## RbHgBiBr$_{3}$Cl$_{3}$ (P1)
HSE results
remark: doubtful: it includes the strain energy of another functional's geometry
energy relative to the composition-weighted average of RbHgBiBr$_{6}$ and RbHgBiCl$_{6}$ in their P312 forms: -5.779 meV/atom

## RbHgBiBr$_{5}$Cl (P1)
r2SCANh results
remark: doubtful: it includes the strain energy of another functional's geometry
energy relative to the composition-weighted average of RbHgBiBr$_{6}$ and RbHgBiCl$_{6}$ in their P312 forms: -1.458 meV/atom

## RbHgBiBrCl$_{5}$ (P1)
DFT-LDA results
remark: doubtful: it includes the strain energy of another functional's geometry
energy relative to the composition-weighted average of RbHgBiBr$_{6}$ and RbHgBiCl$_{6}$ in their P312 forms: 4.818 meV/atom